{"compound": "m-hafnia", "system": "substitutional Sr impurity at the Hf site adjacent to a substitutional W impurity at the Hf site, charge -1, spin 1/2, about C1 symmetry, nucleus: Hf with 7 O at 2.04 to 2.22 Å, 3.39 Å from the atom with the most spin", "method": "DFT-HSE06", "net spin on the atom (in its Voronoi cell) [electrons]": 0.006, "net s spin on the atom (in its PAW sphere) [electrons]": 0.001, "net d spin on the atom (in its PAW sphere) [electrons]": 0.005}
{"compound": "diamond cubic silicon", "space_group": "Fd3̄m", "system": "Pt at a substitutional site adjacent to S at a substitutional site, charge +1, spin 1/2, about C1 symmetry, nucleus: Si with 4 Si at 2.35 to 2.37 Å, 3.86 Å from the atom with the most spin, mean of 2 alike", "method": "DD-PBE0 on HSE06 geometries", "net spin on the atom (in its Voronoi cell) [electrons]": 0.042}
{"compound": "wurtzite AlN", "space_group": "P63mc", "system": "Os on Al's site, charge -1, spin 1, about C3v symmetry, nucleus: Os with 4 N at 2.11 to 2.17 Å, part of the defect and with the most spin", "method": "r²SCAN on HSE06 geometries", "net spin on the atom (in its Voronoi cell) [electrons]": 1.299}
{"compound": "3C-silicon carbide", "system": "substitutional Au impurity at the Si site, 3C polytype, charge 0, spin 3/2, about Td symmetry, nucleus: C with 3 Si at 1.85 Å and 1 Au at 2.12 Å, 2.12 Å from the atom with the most spin, mean of 4 alike", "method": "r²SCAN on HSE06 geometries", "net spin on the atom (in its Voronoi cell) [electrons]": 0.383}
{"compound": "zincblende gallium phosphide", "space_group": "F4̄3m", "system": "substitutional O impurity at the P site adjacent to a substitutional S impurity at the P site, charge +1, spin 1/2, about Cs symmetry, nucleus: P with 4 Ga at 2.36 Å, 5.98 Å from the atom with the most spin, mean of 2 alike", "method": "PBEsol on HSE06 geometries", "remark": "this charge is never the stable one", "net spin on the atom (in its Voronoi cell) [electrons]": 0.018}
{"compound": "β-Ga2O3", "space_group": "C2/m", "system": "Ca on Ga's site next to Fe on Ga's site, charge -1, spin 5/2, on the Ga site with 6 O at a mean 2.00 Å and the Ga site with 6 O at a mean 2.00 Å, about C1 symmetry, nucleus: Fe with 6 O at 1.88 to 2.13 Å, part of the defect and with the most spin", "method": "DFT-HSE06", "net spin on the atom (in its Voronoi cell) [electrons]": 4.287, "net s spin on the atom (in its PAW sphere) [electrons]": 0.012, "net p spin on the atom (in its PAW sphere) [electrons]": 0.022, "net d spin on the atom (in its PAW sphere) [electrons]": 4.216}
{"compound": "rutile germania", "space_group": "P4₂/mnm", "system": "substitutional Cr impurity at the Ge site, charge -1, spin 3/2, about D2h symmetry, nucleus: Cr with 6 O at 1.94 to 1.97 Å, part of the defect and with the most spin", "method": "DFT-HSE06", "net spin on the atom (in its Voronoi cell) [electrons]": 2.814, "net s spin on the atom (in its PAW sphere) [electrons]": 0.022, "net p spin on the atom (in its PAW sphere) [electrons]": 0.027, "net d spin on the atom (in its PAW sphere) [electrons]": 2.801}
{"compound": "alpha-quartz silica", "system": "substitutional Ga impurity at the Si site adjacent to Cu in an interstitial position, charge +1, spin 1/2, about C1 symmetry, nucleus: Ga with 4 O at 1.74 to 1.91 Å, part of the defect, 2.8 Å from the atom with the most spin", "method": "PBEsol on HSE06 geometries", "net spin on the atom (in its Voronoi cell) [electrons]": -0.001}
{"compound": "cubic diamond (carbon)", "system": "Hg at a substitutional site, charge -1, spin 1/2, about C3v symmetry, nucleus: C with 4 C at 1.52 to 1.54 Å, 3.67 Å from the atom with the most spin, mean of 3 alike", "method": "r²SCAN on HSE06 geometries", "net spin on the atom (in its Voronoi cell) [electrons]": 0.008}
{"compound": "beta-silicon nitride", "system": "Ag in an interstitial position, charge 0, spin 1/2, about C3h symmetry, nucleus: Si with 4 N at 1.73 to 1.74 Å, 6.05 Å from the atom with the most spin, mean of 6 alike", "method": "PBEsol on HSE06 geometries", "net spin on the atom (in its Voronoi cell) [electrons]": 0.001}
{"compound": "hexagonal gallium nitride", "system": "substitutional As impurity at the N site adjacent to a substitutional P impurity at the N site, charge +1, spin 1/2, about C1 symmetry, nucleus: Ga with 2 N at 1.87 Å, 1 P at 2.23 Å and 1 As at 2.30 Å, 2.3 Å from the atom with the most spin", "method": "DD-PBE0 on HSE06 geometries", "net spin on the atom (in its Voronoi cell) [electrons]": 0.056}
{"compound": "anatase (titanium dioxide)", "system": "substitutional Co impurity at the Ti site, charge +2, spin 3/2, about C1 symmetry, nucleus: Co with 6 O at 1.76 to 1.93 Å, part of the defect and with the most spin", "method": "DFT-HSE06", "remark": "a lower, rearranged state exists", "net spin on the atom (in its Voronoi cell) [electrons]": 0.961, "net s spin on the atom (in its PAW sphere) [electrons]": -0.004, "net p spin on the atom (in its PAW sphere) [electrons]": -0.004, "net d spin on the atom (in its PAW sphere) [electrons]": 0.936}
{"compound": "A-lanthana", "system": "substitutional Ni impurity at the La site, charge -2, spin 1/2, about C1 symmetry, nucleus: La with 7 O at 2.33 to 2.98 Å, 3.51 Å from the atom with the most spin, mean of 2 alike", "method": "DFT-HSE06", "net spin on the atom (in its Voronoi cell) [electrons]": 0.000}
{"compound": "zincblende gallium arsenide", "space_group": "F4̄3m", "system": "As-on-Ga antisite adjacent to a Ga-on-As antisite, charge -1, spin 1/2, about C3v symmetry, nucleus: Ga with 3 Ga at 2.39 Å and 1 As at 2.49 Å, part of the defect, 4.03 Å from the atom with the most spin", "method": "DD-PBE0 on HSE06 geometries", "remark": "this charge is never the stable one", "net spin on the atom (in its Voronoi cell) [electrons]": 0.034}
{"compound": "HfSiO4", "space_group": "I41/amd", "system": "vanadium (V, which isn't a vacancy) on Hf's site, charge -2, spin 3/2, about C2v symmetry, nucleus: Si with 4 O at 1.61 to 1.63 Å, 2.73 Å from the atom with the most spin", "method": "DD-PBE0 on HSE06 geometries", "net spin on the atom (in its Voronoi cell) [electrons]": 0.001}
{"compound": "zincblende GeSi", "system": "substitutional Y impurity at the Si site, an ordered alloy, charge 0, spin 1/2, about Cs symmetry, nucleus: Y with 4 Ge at 2.73 to 2.82 Å and 1 Si at 3.33 Å, part of the defect, 2.82 Å from the atom with the most spin", "method": "r²SCAN on HSE06 geometries", "remark": "sensitive to the k-mesh", "net spin on the atom (in its Voronoi cell) [electrons]": 0.080}